DFT results

Calculations on InAl5Sb6 in P3m1 with DFT-LDA (remark: doubtful: it includes the strain energy of another functional's geometry) yield a ΔH_f of -0.2 eV atom⁻¹.
Calculations on Ca2CdZnSe4 in R3m with PET-MAD-S 1.6 (machine-learned potential) yield a ΔH_f of -1.3 eV atom⁻¹.
Calculations on HfZrGe in P4/nmm with DFT (r2SCAN) yield a ΔH_f of -0.6 eV atom⁻¹.
With r2SCAN+D3(BJ), we obtain for CsRbLa2O4 in P-6m2 a ΔH_f of -2.9 eV atom⁻¹.
Calculations on KSc2NbO6 in R3 with OFR2 yield a ΔH_f of -3.1 eV atom⁻¹.
With r2SCAN+rVV10, we obtain for NbRhCo4 in F-43m a ΔH_f of -0.2 eV atom⁻¹.
With DFT-LDA, we obtain for LiHgBr3 in C2/m a ΔH_f of -1.1 eV atom⁻¹.
Calculations on CuInNO in Pmc21 with DFT (PBEsol) yield a ΔH_f of -0.2 eV atom⁻¹.
With rSCAN, we obtain for ScZr2N3 in Immm a ΔH_f of -2.1 eV atom⁻¹.
Calculations on VCr2SiC4 in P3m1 with DFT (r2SCAN) yield a ΔH_f of 0.2 eV atom⁻¹.
Calculations on ScHfSb in P4/nmm with r2SCAN+rVV10 yield a ΔH_f of -0.8 eV atom⁻¹.
With hybrid DFT (HSE06), we obtain for TiCuZnIn in Pmmm (remark: doubtful: it relaxed to a cell whose proportions differ from the given one's by over 8%) a ΔH_f of -0.1 eV atom⁻¹.
Calculations on half-Heusler VCoSn with RPA@r2SCAN yield a ΔH_f of -0.2 eV atom⁻¹.
With optB88-vdW, we obtain for Al2IClBr4 in P1 (remark: doubtful: it includes the strain energy of another functional's geometry) a ΔH_f of -1.4 eV atom⁻¹.
With r2SCAN+D3(BJ)-ATM, we obtain for LaScGeO5 in C2/c (remark: doubtful: it includes the strain energy of another functional's geometry) a ΔH_f of -3.2 eV atom⁻¹.
With r2SCAN+D4, we obtain for Zn2AsN3 in Cmc21 a ΔH_f of -0.2 eV atom⁻¹.
As measured, MgGeO3 (phase not stated) has a formation enthalpy of -1208.3 kJ/mol, or -2.5046 eV/atom (298 K). Calculations on ilmenite-type magnesium metagermanate with DFT-LDA (remark: doubtful: it includes the strain energy of another functional's geometry) yield a ΔH_f of -2.5 eV atom⁻¹.
Calculations on K2ScH5 in P4/mmm with vdW-DF3-opt1 yield a ΔH_f of -0.3 eV atom⁻¹.
With MS1, we obtain for Ba2MgS2Br2 in I4/mmm a ΔH_f of -2.1 eV atom⁻¹.
With WC, we obtain for SrLaAl2Si2 in P-3m1 a ΔH_f of -0.5 eV atom⁻¹.
Experimentally, K2SO4 (arcanite, Pnma) has a formation enthalpy of -1437.8 kJ/mol, or -2.1288 eV/atom (298 K). Calculations on potassium sulfate in I4/mmm with TM yield a ΔH_f of -1.1 eV atom⁻¹.
Calculations on Ga2AlAsTe3 in Cm with PET-OMAD-S (machine-learned potential) yield a ΔH_f of -0.3 eV atom⁻¹.
With RPA@r2SCAN, we obtain for KAlS2 in I-42d a ΔH_f of -1.6 eV atom⁻¹.
With hybrid DFT (HSE06), we obtain for Ti4CuAl5 in P-6m2 a ΔH_f of -0.3 eV atom⁻¹.